DFT results

At the transition-state theory on HSE06-D3(BJ)//r2SCAN+rVV10 level, the reaction O-H* + Mn(iPr-amd)2 → O-Mn(iPr-amd)* + HiPr-amd (first ligand exchange; iPr-amd = N,N'-diisopropylacetamidinato) on α-cristobalite SiO2(101) terminated by 4.9 non-geminal single silanol groups per nm² (1.63 nm² cell) (remark: r2SCAN+rVV10 missed its lab check on barriers; a lower path may exist; a second program differs on some of this step's energies; the products lie above the transition state) shows a log k (base 10, s⁻¹) referenced to the adsorbed state, T = 100 °C of 12.0.

At the transition-state theory on HSE06-D3(BJ)//r2SCAN+rVV10 level, the reaction N-H* + Pt(MeCp)Me3 → N-Pt(MeCp)Me2* + CH4 (first ligand exchange) on (0001) face of β-Si3N4 bearing 6.0 NH2 and 6.0 NH per 100 Å² (1.50 nm² cell) (remark: r2SCAN+rVV10 missed its lab check on barriers) shows a decadic logarithm of the unimolecular rate constant (s⁻¹) for reaction of the adsorbed complex at 100 °C of -14.5, a decadic logarithm of the unimolecular rate constant (s⁻¹) for reaction of the adsorbed complex at 200 °C of -8.8, a decadic logarithm of the unimolecular rate constant (s⁻¹) for reaction of the adsorbed complex at 300 °C of -5.1 and a decadic logarithm of the unimolecular rate constant (s⁻¹) for reaction of the adsorbed complex at 400 °C of -2.4.

According to transition-state theory on r2SCAN+rVV10, the reaction SH* → S* + H* (decomposition of an adsorbed fragment; the group's H moves to a surface P atom that is three or more bonds from its site, and its S atom bonds to a surface Ga atom that is two bonds from its site) at two bonded surface atoms (Ga-SH and P-H) on (110) face of GaP, otherwise bare (1.25 nm² cell) (remark: this method missed its lab check on barriers) has a log₁₀ of the barrier-crossing rate constant (s⁻¹) starting from the initial state at 400 °C of 6.5, a log₁₀ of the barrier-crossing rate constant (s⁻¹) starting from the initial state at 550 °C of 7.5 and a log₁₀ of the barrier-crossing rate constant (s⁻¹) starting from the initial state at 700 °C of 8.1.

According to transition-state theory on r2SCAN+rVV10, the reaction Ga (adatom) + Si (top layer) → Ga (top layer) + Si (adatom) (an adatom's exchange into the top layer) on clean Si(001)-2×1 with −1.5% in-plane biaxial strain (2.29 nm² cell) (remark: not checked against measurements) has a log10 k (k in s⁻¹) at 400 °C of 0.5, a log10 k (k in s⁻¹) at 600 °C of 3.4, a log10 k (k in s⁻¹) at 800 °C of 5.2 and a log10 k (k in s⁻¹) at 1000 °C of 6.4.

At the transition-state theory on HSE06-D3(BJ)//r2SCAN+rVV10 level, the reaction PHC(CH3)3* → PH2* + CH2C(CH3)2(g) (β-hydride elimination; the group's β H atom goes to the P atom that bore the alkyl) at the two atoms of one dimer (Si-PHC(CH3)3 and Si-H) on otherwise H-covered Si(001)-2×1 (2.36 nm² cell) (remark: not checked against measurements; a lower path may exist; a structure isn't fully relaxed) shows a log10 k (k in s⁻¹) at 400 °C of -4.6, a log10 k (k in s⁻¹) at 600 °C of -0.2, a log10 k (k in s⁻¹) at 800 °C of 2.6 and a log10 k (k in s⁻¹) at 1000 °C of 4.5.

According to transition-state theory on r2SCAN+rVV10, the reaction Br* + H* → HBr(g) (recombinative desorption) at the two atoms of one dimer (Ge-Br and Sn-H) on otherwise adsorbate-free Ge(001)-(2×1) (2.56 nm² cell) (remark: this method missed its lab check on barriers; the products lie above the transition state) has a log10 k (k in s⁻¹) at 300 °C of 0.8, a log10 k (k in s⁻¹) at 400 °C of 2.6 and a log10 k (k in s⁻¹) at 500 °C of 3.9.

According to transition-state theory on r2SCAN+rVV10, the reaction S-H* + AlMe3 → S-AlMe2* + CH4 (first ligand exchange) on Ge(100)-(2×1), with one SH and one H on each dimer, and every SH on the same side of the row (1.28 nm² cell) (remark: this method missed its lab check on barriers) has a log k (base 10, s⁻¹) referenced to the adsorbed state, T = 300 °C of 8.4 and a log k (base 10, s⁻¹) referenced to the adsorbed state, T = 400 °C of 9.1.

According to transition-state theory on RPBE//r2SCAN+rVV10, the reaction MeOH → OMe* + H* (dissociative adsorption) on bare wurtzite ZnO(10-10) (1.34 nm² cell) (remark: r2SCAN+rVV10 missed its lab check on barriers) has a log k (base 10, s⁻¹) referenced to the adsorbed state, T = 100 °C of 7.1, a log k (base 10, s⁻¹) referenced to the adsorbed state, T = 200 °C of 8.5, a log k (base 10, s⁻¹) referenced to the adsorbed state, T = 300 °C of 9.3 and a log k (base 10, s⁻¹) referenced to the adsorbed state, T = 400 °C of 9.9.

At the transition-state theory on RPBE//r2SCAN+rVV10 level, the etch step Cl2(g) → 2 Cl (each on 1 Si) (Cl2 breaking its Cl-Cl bond) on bare 4H-SiC(11-20) (1.07 nm² cell) (remark: not checked against measurements; a spin crossing wasn't calculated; the path was followed in a higher electronic state; the saddle may be that of another motion) shows a common logarithm of the elementary-step rate constant in s⁻¹ at 25 °C, referenced to the adsorbed state of 11.7 and a common logarithm of the elementary-step rate constant in s⁻¹ at 250 °C, referenced to the adsorbed state of 12.0.

At the transition-state theory on RPBE//r2SCAN+rVV10 level, the reaction SiHCl3 → SiHCl2* + Cl* (dissociative adsorption) on pristine TiN(100) surface (1.16 nm² cell) (remark: r2SCAN+rVV10 missed its lab check on barriers) shows a log k (base 10, s⁻¹) referenced to the adsorbed state, T = 100 °C of 10.6, a log k (base 10, s⁻¹) referenced to the adsorbed state, T = 200 °C of 11.2 and a log k (base 10, s⁻¹) referenced to the adsorbed state, T = 300 °C of 11.6.

At the transition-state theory on r2SCAN+rVV10 level, the ligand transfer O* + TaF5 → O-TaF4* + F*, which hands F to a top In atom (originally bonded to 5 O) on bare bixbyite In2O3(111) (1.78 nm² cell) (remark: not checked against measurements; a higher saddle may lie on the way; the barrier may be largely the molecule's release from another site; the ligand ends on another atom) shows a common logarithm of the elementary-step rate constant in s⁻¹ at 150 °C, referenced to the adsorbed state of -0.3, a common logarithm of the elementary-step rate constant in s⁻¹ at 250 °C, referenced to the adsorbed state of 2.4 and a common logarithm of the elementary-step rate constant in s⁻¹ at 350 °C, referenced to the adsorbed state of 4.2.

At the transition-state theory on HSE06-D3(BJ)//r2SCAN+rVV10 level, the etch step (*Ge)(*GeH)(*Si)Si(OH) + H2O(g) + H2O(g) → (*Ge)(*Si)Si(OH)2 + *GeH2 + H2O(g) (H2O breaking the Si-Ge dimer bond, with a second H2O as the proton's relay) on Si0.5Ge0.5(100)-2×1 with one H saturating the dangling bond of each dimer atom (at the Si that starts bonded to O at 1.66, Si at 2.36, Ge at 2.40 and Ge at 2.46 Å, whose 2.46 Å bond breaks, 1.22 nm² cell) (remark: r2SCAN+rVV10 missed its lab check on barriers; one random arrangement of the alloy; the saddle may be that of another motion) shows a decadic logarithm of the barrier-crossing rate constant in s⁻¹ from the adsorbed state at 25 °C of -4.9, a decadic logarithm of the barrier-crossing rate constant in s⁻¹ from the adsorbed state at 250 °C of 2.0 and a decadic logarithm of the barrier-crossing rate constant in s⁻¹ from the adsorbed state at 600 °C of 5.6.

At the transition-state theory on r2SCAN+rVV10 level, the reaction O-SiH2(NHtBu)* + H2O → O-SiH2(OH)* + tBuNH2 (co-reactant's ligand exchange; following O-H* + SiH2(NHtBu)2 → O-SiH2(NHtBu)* + tBuNH2; the grafted Si is bonded to one O of the surface) on hydroxylated α-Al2O3(0001) (15.3 bridging OH nm⁻²) (1.37 nm² cell) (remark: this method missed its lab check on barriers) shows a decadic logarithm of the unimolecular rate constant (s⁻¹) for reaction of the adsorbed complex at 300 °C of 2.8 and a decadic logarithm of the unimolecular rate constant (s⁻¹) for reaction of the adsorbed complex at 400 °C of 4.1.

According to transition-state theory on r2SCAN+rVV10, the etch step *RuO3 + *F → RuO3F(g) (the Ru is an adatom, and takes F from the terrace) on Ru(10-10) with 1.1 F per nm² on its terrace (0.92 nm² cell) (remark: not checked against measurements; r2SCAN+rVV10's magnetism here may be an artefact; the products lie above the transition state) has a log10 of the rate constant in reciprocal seconds for surmounting the barrier from the start of the path, at 25 °C of 7.3, a log10 of the rate constant in reciprocal seconds for surmounting the barrier from the start of the path, at 250 °C of 9.6 and a log10 of the rate constant in reciprocal seconds for surmounting the barrier from the start of the path, at 600 °C of 10.8.

According to transition-state theory on rev-vdW-DF2//r2SCAN+rVV10, the reaction O-H* + O-HfCl3* → (O)2HfCl2* + HCl (later ligand exchange; following O-H* + HfCl4 → O-HfCl3* + HCl; the grafted Hf is bonded to two O and one OH of the surface) on amorphous Ta2O5 with 4.7 OH per nm² (1.27 nm² cell) (remark: r2SCAN+rVV10 missed its lab check on barriers; may be largely strain; one patch of a glass that a learned potential made; the products lie above the transition state) has a log10 k (k in s⁻¹) at 100 °C of 2.7, a log10 k (k in s⁻¹) at 200 °C of 4.9, a log10 k (k in s⁻¹) at 300 °C of 6.3 and a log10 k (k in s⁻¹) at 400 °C of 7.3.

At the transition-state theory on rev-vdW-DF2//r2SCAN+rVV10 level, the reaction OH* + H2O2 → OOH* + H2O (surface group's replacement) on anatase TiO2(001) ALD starting surface with 4.7 terminal hydroxyls (OH) per nm² (1.28 nm² cell) (remark: not checked against measurements; a higher saddle may lie on the way; the products lie above the transition state) shows a log k (base 10, s⁻¹) referenced to the adsorbed state, T = 300 °C of 7.4 and a log k (base 10, s⁻¹) referenced to the adsorbed state, T = 400 °C of 8.3.

At the transition-state theory on ωB97M-V//r2SCAN+rVV10 level, the ligand transfer F* + BF2Cl → Cl* + BF3, which hands Cl to a top La atom (originally bonded to 9 F) on (0001) facet of LaF3 (1.33 nm² cell) (remark: r2SCAN+rVV10 missed its lab check on barriers; a higher saddle may lie on the way; a lower path may exist; the products lie above the transition state) shows a common logarithm of the elementary-step rate constant in s⁻¹ at 150 °C, referenced to the adsorbed state of 9.8, a common logarithm of the elementary-step rate constant in s⁻¹ at 250 °C, referenced to the adsorbed state of 10.5 and a common logarithm of the elementary-step rate constant in s⁻¹ at 350 °C, referenced to the adsorbed state of 11.0.

At the transition-state theory on rev-vdW-DF2//r2SCAN+rVV10 level, the reaction NH3 → NH2* + H* (dissociative adsorption) on pristine Ti(0001) surface (1.19 nm² cell) (remark: r2SCAN+rVV10 missed its lab check on barriers; its electronic state is in doubt; r2SCAN+rVV10's magnetism here may be an artefact) shows a log k (base 10, s⁻¹) referenced to the adsorbed state, T = 100 °C of 8.3, a log k (base 10, s⁻¹) referenced to the adsorbed state, T = 200 °C of 9.1, a log k (base 10, s⁻¹) referenced to the adsorbed state, T = 300 °C of 9.6 and a log k (base 10, s⁻¹) referenced to the adsorbed state, T = 400 °C of 10.0.

According to transition-state theory on ωB97M-V//r2SCAN+rVV10, the ligand transfer O* + TiF4 → O-TiF3* + F*, which hands F to a top Zr atom (originally bonded to 6 O) on clean (-111) facet of m-ZrO2 (1.33 nm² cell) (remark: not checked against measurements) has a common logarithm of the elementary-step rate constant in s⁻¹ at 150 °C, referenced to the adsorbed state of 9.7, a common logarithm of the elementary-step rate constant in s⁻¹ at 250 °C, referenced to the adsorbed state of 10.4 and a common logarithm of the elementary-step rate constant in s⁻¹ at 350 °C, referenced to the adsorbed state of 11.0.

According to transition-state theory on HSE06-D3(BJ)//r2SCAN+rVV10, the reaction B(C2H5)3(g) + NH2* → NH(B(C2H5)2)* + C2H6(g) (exchange with a surface group; the two bonds swap partners) at a surface Al atom on AlN(0001) surface, elsewhere covered by H (H on three top atoms in four, a neighbouring Al bears H, 1.00 nm² cell) (remark: not checked against measurements; the surface rearranged as it relaxed) has a decadic logarithm of the unimolecular rate constant (s⁻¹) for reaction of the adsorbed complex at 1100 °C of 8.2, a decadic logarithm of the unimolecular rate constant (s⁻¹) for reaction of the adsorbed complex at 1350 °C of 9.0 and a decadic logarithm of the unimolecular rate constant (s⁻¹) for reaction of the adsorbed complex at 1600 °C of 9.6.

According to transition-state theory on RPBE//r2SCAN+rVV10, the reaction O-H* + O-Mg(C5H5)* → (O)2Mg* + CpH (later ligand exchange; following O-H* + MgCp2 → O-Mg(C5H5)* + CpH; the grafted Mg is bonded to two O and one OH of the surface) on hydroxylated monoclinic HfO2(-111), with 2.3 terminal OH and 2.3 bridging OH per nm² (1.31 nm² cell) (remark: r2SCAN+rVV10 missed its lab check on barriers; the products lie above the transition state) has a log₁₀ k at 100 °C (barrier crossing, k in s⁻¹) of 0.4, a log₁₀ k at 200 °C (barrier crossing, k in s⁻¹) of 2.9, a log₁₀ k at 300 °C (barrier crossing, k in s⁻¹) of 4.5 and a log₁₀ k at 400 °C (barrier crossing, k in s⁻¹) of 5.6.

According to transition-state theory on r2SCAN+rVV10, the reaction Cl* + H* → HCl(g) (recombinative desorption) at neighbouring atoms of two dimers in one row (Si-Cl and Ge-H) on otherwise hydrogen-covered Si0.75Ge0.25(001)-(2×1) surface, epitaxially strained to the Si lattice parameter (−1.0%) (2.36 nm² cell) (remark: this method missed its lab check on barriers; a lower path may exist; one random arrangement of the alloy; the saddle may be that of another motion) has a log10 k (k in s⁻¹) at 400 °C of -6.4, a log10 k (k in s⁻¹) at 600 °C of -1.6, a log10 k (k in s⁻¹) at 800 °C of 1.5 and a log10 k (k in s⁻¹) at 1000 °C of 3.6.

According to transition-state theory on r2SCAN+rVV10, the reaction H* + H* → H2(g) (recombinative desorption) at neighbouring atoms of two dimers in one row (Ge-H and Ge-H) on otherwise clean Ge(001)-(2×1) with the first atom dimerised to one Ga atom (2.56 nm² cell) (remark: this method missed its lab check on barriers) has a log10 k (k in s⁻¹) at 300 °C of -0.1, a log10 k (k in s⁻¹) at 400 °C of 1.9 and a log10 k (k in s⁻¹) at 500 °C of 3.4.

At the transition-state theory on rev-vdW-DF2//r2SCAN+rVV10 level, the reaction NH2* + H* → NH3(g) (recombinative desorption) at two neighbouring top atoms (Ga-NH2 and Ga-H) on Al0.5Ga0.5N(0001) surface, elsewhere covered by H (H on three top atoms in four, 1.02 nm² cell) (remark: r2SCAN+rVV10 missed its lab check on barriers; one random arrangement of the alloy; the products lie above the transition state; the surface rearranged as it relaxed) shows a log₁₀ of the barrier-crossing rate constant (s⁻¹) starting from the initial state at 700 °C of 5.4, a log₁₀ of the barrier-crossing rate constant (s⁻¹) starting from the initial state at 900 °C of 6.9 and a log₁₀ of the barrier-crossing rate constant (s⁻¹) starting from the initial state at 1100 °C of 7.9.

At the transition-state theory on rev-vdW-DF2//r2SCAN+rVV10 level, the reaction O-H* + Ti(NMe2)4 → O-Ti(NMe2)3* + HNMe2 (first ligand exchange) on bixbyite Y2O3(111) with a bridging hydroxyl coverage of 3.1 OH/nm² (1.94 nm² cell) (remark: r2SCAN+rVV10 missed its lab check on barriers; a higher saddle may lie on the way; other bonds change too) shows a log k (base 10, s⁻¹) referenced to the adsorbed state, T = 100 °C of 0.7, a log k (base 10, s⁻¹) referenced to the adsorbed state, T = 200 °C of 3.3, a log k (base 10, s⁻¹) referenced to the adsorbed state, T = 300 °C of 5.0 and a log k (base 10, s⁻¹) referenced to the adsorbed state, T = 400 °C of 6.2.

At the transition-state theory on HSE06-D3(BJ)//r2SCAN+rVV10 level, the reaction O-HfCl3* + H2O → O-HfCl2(OH)* + HCl (co-reactant's ligand exchange; following O-H* + HfCl4 → O-HfCl3* + HCl; the grafted Hf is bonded to one O and one OH of the surface) on amorphous InGaZnO4 surface with an OH density of 6.9 nm⁻² (1.16 nm² cell) (remark: r2SCAN+rVV10 missed its lab check on barriers; a higher saddle may lie on the way; one patch of a glass that a learned potential made; other bonds change too; the products lie above the transition state; the reference surface relaxed to a lower form; the saddle may be that of another motion) shows a log k (base 10, s⁻¹) referenced to the adsorbed state, T = 100 °C of -2.1, a log k (base 10, s⁻¹) referenced to the adsorbed state, T = 200 °C of 1.3, a log k (base 10, s⁻¹) referenced to the adsorbed state, T = 300 °C of 3.5 and a log k (base 10, s⁻¹) referenced to the adsorbed state, T = 400 °C of 5.1.

At the transition-state theory on r2SCAN+rVV10 level, the reaction Te (adatom) + As (top layer) → Te (top layer) + As (adatom) (an adatom's exchange into the top layer) on clean InAs(110) (1.57 nm² cell) (remark: not checked against measurements) shows a log10 k (k in s⁻¹) at 400 °C of 7.7, a log10 k (k in s⁻¹) at 550 °C of 8.6 and a log10 k (k in s⁻¹) at 700 °C of 9.2.

According to transition-state theory on RPBE//r2SCAN+rVV10, the reaction AlMe2(OiPr) → AlMe(OiPr)* + Me* (dissociative adsorption) on pristine Ta(110) surface (1.23 nm² cell) (remark: r2SCAN+rVV10 missed its lab check on barriers; a barrierless path may exist; a lower path may exist; the saddle may be that of another motion) has a log k (base 10, s⁻¹) referenced to the adsorbed state, T = 100 °C of 11.4 and a log k (base 10, s⁻¹) referenced to the adsorbed state, T = 200 °C of 11.7.

According to transition-state theory on r2SCAN+rVV10, the reaction WF6 → WF5* + F* (dissociative adsorption) on bare MgO(100) (1.41 nm² cell) (remark: this method missed its lab check on barriers) has a log k (base 10, s⁻¹) referenced to the adsorbed state, T = 100 °C of -5.1, a log k (base 10, s⁻¹) referenced to the adsorbed state, T = 200 °C of -1.2, a log k (base 10, s⁻¹) referenced to the adsorbed state, T = 300 °C of 1.4 and a log k (base 10, s⁻¹) referenced to the adsorbed state, T = 400 °C of 3.2.